First-principles data

CdPo [P63mc], (11-20) surface
functional: r²SCAN
E$_{surf}$: 0.2 J m⁻²

MnFe$_{2}$B (001) [Pnma, no. 62]
functional: PBEsol
E$_{surf}$: 3.4 J m⁻²

La6CoIn2 [I4/mmm], (31-1) surface, no spin
functional: r²SCAN
remark: perhaps lowered by a distortion
E$_{surf}$: 0.7 J m⁻²

Ta$_{2}$Co$_{9}$Si (20$\bar{2}$1) [P$\bar{3}$m1, no. 164]
functional: r²SCAN
E$_{surf}$: 2.3 J m⁻²

Ni2InRuO6 [R3], (01-15) surface
functional: r2SCAN+U
remark: may be polar
E$_{surf}$: 1.5 J m⁻²

Cr3Co2SiC [Fd-3m], (311) surface
functional: r²SCAN
E$_{surf}$: 2.8 J m⁻²

Ti4CrMnInAl [Pmm2], (111) surface
functional: r²SCAN
E$_{surf}$: 1.9 J m⁻²

ZrMnNi (102) [Amm2, no. 38]
functional: r²SCAN
E$_{surf}$: 2.0 J m⁻²

Mn$_{2}$NbSb (211) [I4/mmm, no. 139]
functional: r²SCAN
E$_{surf}$: 1.1 J m⁻²

Cu2MgSiTe4(001) surface [I-42m]
functional: r²SCAN
remark: may be polar
E$_{surf}$: 0.9 J m⁻²

Ba$_{2}$Sr$_{2}$MnFeTaWO$_{12}$ (100) [P$\bar{4}$, no. 81]
functional: r²SCAN
E$_{surf}$: 1.1 J m⁻²

ErCrCoSi$_{2}$ (001) [P4/nmm, no. 129]
functional: r²SCAN
E$_{surf}$: 2.2 J m⁻²